Calculated properties

Formula; Space group; System; Method; Remark; Result
a Si dangling bond (backed by two Si and one Ge) near the interface of SiO2 on Si0.5Ge0.5(001) strained to Si; -; 0.8 Å into the Si0.5Ge0.5 from interface 2, total charge 0, reaction: Si-H + HF → Si-F + H2; r²SCAN+rVV10; "one path at one site in one model; not checked against measurements"; barrier height for the reverse reaction 1.73 eV
uncoated W2N(001) in the tetragonal β-Mo2N structure type; -; ordered monolayer of the thiol C4H10S (R-SH → RS* + ½ H2, R = butyl), 5.46 molecules per nm², 1 per cell; rev-vdW-DF2; this kind of calculation missed its lab check; coating thickness t (highest atom of the surface before coating to highest atom of the monolayer, H ignored) 6.5 Å
Zn_i near the a-HfO2/a-In3GaZn2O8 interface; -; 7.0 Å into the amorphous In3GaZn2O8 from interface 2, bonded to 4 O at charge +2; TASK; "one site in one model; shallow levels aren't counted"; charge state stable throughout the band gap of amorphous In3GaZn2O8 2 e
first transition state in the aqueous cleavage of the Si-O bond of Si(NH2)(OH)2-OSiH3 (a cluster model of silicon oxynitride) by H3PO4 with H3O⁺; -; "3 further explicit waters, etchant at 1 mol/L, its parts already together, associative path; at this point: Si-O forms"; B3LYP-D4/C-PCM; -; "silicon–oxygen separation along the bond to the leaving group 1.629 Å; magnitude of the imaginary vibrational frequency 79 cm^-1; length of the forming Si–O bond 3.025 Å; attack angle relative to the bond to the leaving group 80 degrees"
tetragonal InAlP2; P-4m2; Pb(In) defect; r²SCAN with HSE06 band edges; "such peaks were too low in GaN; this method missed its lab check on levels"; PL peak position for radiative hole capture by the 0 charge state 1.22 eV
a-In-Ga-O (cation ratio In:Ga = 2:1); -; "O atom (bonded to 4 In; 3.40 Å from the defect) at interstitial H (charge +1; as a hydroxyl; nearest metals In at 2.3 Å, In at 2.5 Å, In at 2.8 Å, In at 2.8 Å and In at 2.8 Å)"; LAK on r²SCAN geometries; "such values missed their lab check; a learned potential made the glass"; ¹⁷O quadrupole coupling constant (C_Q) -1.21 MHz
cubic C; Fd-3m; Al(C)-Be(C) associate, charge +1, spin 1, about C3v symmetry; r²SCAN on HSE06 geometries; "such values missed their lab check; not corrected for spin contamination"; "spin-spin contribution to the zero-field splitting D 1237 MHz; absolute value of the rhombic ZFS parameter E (spin-spin part) 0.00 MHz"
α-cristobalite SiO2(101) with a surface Si-CH3 density of 4.9 nm⁻²; -; etch step (*O)3Si(CH3) + HF(g) + H2O(g) → (*O)3SiF + CH4(g) + H2O(g) (HF replacing CH3, with H2O as the proton's relay), 1.63 nm² cell; RPBE//r²SCAN+rVV10; r2SCAN+rVV10 missed its lab check on barriers; "activation energy from the adsorbed state 2.42 eV; energy of the transition state with respect to the infinitely separated reactants 2.05 eV; Ea,rev (from adsorbed products) 3.58 eV"